Computed values

- V3Au2 [No. 139], (110) slab, slab thickness = 8.6 Å: HSE06 computed band gap 0.00 eV
- Sc2SiSe [No. 63], (001) slab, slab thickness = 3.7 Å: r²SCAN E_surf 1.25 J m-2